DFT results

According to TASK on r2SCAN geometries, Ga-site-doped GaP (F-43m) with 3.9×10²⁰ C atoms per cm³ (1.56% of that sublattice) (neutral dopants in a periodic supercell, undoped r2SCAN lattice parameters, without SOC) (remark: not checked against measurements) has a ΔE on doping (lowest sublevel of the split CB edge, majority spin) of -0.086 eV, a fraction of the majority-spin conduction-band-edge spectral weight in the lowest of its split levels of 49 %, a doping-induced conduction band edge shift ΔE_c for the second split level from the bottom (majority spin) of 0.049 eV and a w_2 of the split conduction band minimum (majority spin) of 37 %.
At the DFT-HSE06 level, As_Ga near the Al2O3/cation-terminated In0.5Ga0.5As(001) interface (9.3 Å into the In0.5Ga0.5As from interface 2, the lower cation-terminated (001) face of In0.5Ga0.5As against Al2O3, at a site bonded to 4 As) (remark: one site in one model) shows a net spin moment, q = +1 of 1 Bohr magnetons, a distance from the As atom to its nearest bonded neighbour, As, charge state +1 of 2.540 angstrom, an IAO charge on the arsenic atom (q = +1) of 0.25 e and a maximum on-site spin moment from Hirshfeld partitioning, on As, charge state +1 of 0.17 Bohr magnetons.
At the r2SCAN+rVV10 level, the band of the Hf-O stretch of OH bonded to Hf (the highest in wavenumber of 3 such; one mode per cell) at the reacting site after the step O-Hf(C5H5)(OH)2* + H2O → O-Hf(OH)3* + CpH (earlier: HfCp(NMe2)3 binds at O-H and loses NMe2 as HNMe2, then H2O replaces the grafted group's NMe2 with OH, releasing HNMe2 (twice)) on α-cristobalite SiO2(101) slab bearing 4.9 single silanols (≡Si-OH) per square nanometer of surface (supercell cross-section 1.6 nm²) (remark: such values missed their lab check in r2SCAN+rVV10; the product may have lower forms; less sure, as it couples to atoms that were held) shows a harm. freq. of 707 cm^-1 and a harmonic wavenumber with deuterium substituted for hydrogen of 687 cm^-1.
According to RPBE//rev-vdW-DF2, Al(CH3) adsorbed on Al/Co-terminated CoAl(110) precovered with 14.3 Al per nm² (0.91 nm² cell) (remark: the same calculation in rev-vdW-DF2 missed its lab check on clean surfaces) has a formation energy with Al(s), CH4(g) and H2(g) as reference states of 0.05 eV and a shift in adsorption energy vs. the clean surface (positive if weaker) of 0.67 eV.
At the rev-vdW-DF2 level, the PH(a) → H(a) + P(a) dissociation step on the Cu(111) facet (remark: not checked against measurements) shows a surface reaction energy ΔE, each adsorbate in its own cell of -0.08 eV.
At the RPBE on rescaled r2SCAN geometries level, a freestanding [111]-oriented nanowire, 0.42 nm in diameter, of cubic Al1 Mo3 [Pm-3n] (8 atoms/cell, cell formula Al2Mo6, 300 K, I ∥ wire axis) (remark: not checked against measurements; partly reconstructed from the ideal cut) shows a G_ball (ΔE_F = -0.2 eV) of 1.19 G₀.
At the ωB97M-V/SMD//B3LYP-D4 with no outer waters level, aqueous [Mn(SO4)(OH)(H2O)4]⁻ (distorted octahedral, sextet, ligand bound by 1 sulfuryl O; ligand, in any protonation state: sulfate) shows a q_IAO(Mn) of 1.43 e, a Σq_IAO over the SO4 ligand of -1.70 e, an average IAO charge per water ligand of 0.01 e, a net charge of the coordinated OH group in the intrinsic atomic orbital basis of -0.74 e, an IAO charge on the most positive H of 0.428 e and a Mn spin population of 4.79.
According to r2SCAN+rVV10, a 2-atom Fe cluster on TiN(111) terminated by a complete O layer at the positions of the next N layer (most stable cluster geometry obtained, surface reaction not included) (remark: this method missed its lab check; an idealized termination) has an E_b/n relative to isolated adatoms (positive = attractive) of -0.20 eV, a detachment energy of one atom to an isolated adatom of -0.39 eV, an excess energy per atom relative to the bulk metal of 2.17 eV and a binding energy per atom relative to free atoms (positive = bound) of 2.72 eV.
At the r2SCAN+rVV10 level, a C atom (bonded to 3 H and N; one of 3 alike) of intact adsorbed NMe3 on fluorinated m-HfO2(-111) at a coverage of 18.3 F atoms nm⁻² (at a coverage of 0.76/nm²) (remark: the surface is metastable, as it has a lower form; a bond of the surface opens) shows a shortest C–H bond of 1.08 angstrom, a longest C-H bond distance of 1.09 angstrom, an interatomic distance between bonded C and N atoms of 1.49 angstrom and a height above the topmost non-hydrogen atom of the adsorbate-free surface of 1.2 angstrom.
At the r2SCAN+rVV10 level, trimethylgallium, Ga(CH3)3, on bare Au(111) (non-dissociative adsorption, θ = 0.86 nm⁻²) (remark: the real surface's reconstruction is left out; at best metastable, as a reacted form is lower in r2SCAN+rVV10) shows a length of the shortest adsorbate-to-surface Ga-Au bond of 3.04 angstrom and a largest Ga-C bond length change, adsorbed minus free molecule of 0.029 angstrom.
According to rev-vdW-DF2, bismuth cluster (n = 4) on a bare InP(110) substrate (most stable cluster geometry obtained, surface reaction not included) (remark: the same calculation in r2SCAN+rVV10 missed its lab check) has an E_b/n relative to isolated adatoms (positive = attractive) of 0.72 eV, a detachment energy of one atom to an isolated adatom of 1.58 eV, a binding energy per atom relative to free atoms (positive = bound) of 2.83 eV and a dissociation energy into adsorbed 2-atom and 2-atom clusters of 1.89 eV.
At the ωB97M-V//ωB97X-D3(BJ) level, gaseous NbCl3(OtBu) (name: (tert-butoxo)trichloroniobium) (remark: not checked against measurements) shows an adiabatic IP of 6.89 eV.
According to PBE0-D3(BJ)//ωB97X-D3(BJ), the gas-phase protolysis Sc(Me-amd)3 + HI → Sc(Me-amd)2I + HMe-amd (HMe-amd: N,N'-dimethylacetamidine, Me-amd: N,N'-dimethylacetamidinate) (remark: the same calculation in ωB97M-V missed its lab check on transition metals' reaction enthalpies) has a reaction enthalpy ΔH_r (298 K) of -50.5 kJ mol⁻¹.
According to DD-PBE0 on HSE06 geometries, the complex formed by La replacing Hf and W replacing Hf (LaHf–WHf) in ordered Hf0.5Zr0.5O2 [Pc] (polar orthorhombic phase, Hf and Zr in alternate (001) planes, charge -1, spin 1, about C1 symmetry, nucleus: O with 2 Zr at 2.08 to 2.34 Å, 1 W at 2.12 Å, 1 Hf at 2.21 Å and 1 O at 2.39 Å, 2.12 Å from the atom with the most spin) has an isotropic part of the ¹⁷O hyperfine tensor of 0.88 MHz, an axial component of the ¹⁷O hyperfine tensor, (A∥ − A_iso)/2 of 2.29 MHz, an e²qQ/h for ¹⁷O of -2.85 MHz and a Voronoi atomic spin population ρ of 0.048 electrons.
At the DFT-PBEsol level, the band of the antisymmetric deformation of CH3 bonded to N (mixed with the umbrella of CH3 bonded to N; the lower in wavenumber of 2 such; one mode per cell) at the reacting site after the step Hf(NMe2)4 → Hf(NMe2)3* + NMe2* on clean Ir(111) (supercell cross-section 1.0 nm²) (remark: such values missed their lab check in r2SCAN+rVV10; the product may have lower forms) shows a harm. freq. of 1309 cm^-1.
At the transition-state theory on RPBE//r2SCAN+rVV10 level, the etch step (*Si)(*SiH)2Si• + CF3I(g) → (*Si)(*SiH)2SiI + CF3(g) (the dangling bond taking I from CF3I) on (110) surface of silicon with every outermost atom terminated by a single hydrogen atom (supercell cross-section 1.25 nm²) (remark: r2SCAN+rVV10 missed its lab check on barriers; a barrierless path may exist; semilocal DFT tends to lower or remove radicals' barriers; the saddle may be that of another motion) shows a log₁₀[r(1 Torr, 25 °C)/s⁻¹] for reaction from the gas phase (r per free site) of -1.8, a log₁₀[r(1 Torr, 250 °C)/s⁻¹] for reaction from the gas phase (r per free site) of -0.5 and a log₁₀[r(1 Torr, 600 °C)/s⁻¹] for reaction from the gas phase (r per free site) of 0.3.